Computed values

At the rev-vdW-DF2 level, HfS$_{2}$Te$_{2}$W [P$\bar{6}$m2] shows an energy of formation of -0.79 eV per atom.